Calculated properties

1. gaseous Zr(NMe2)4, name: tetrakis(dimethylamido)zirconium (TDMAZ): ωB97X-D3(BJ) zero point energy (ZPE) 8.886 eV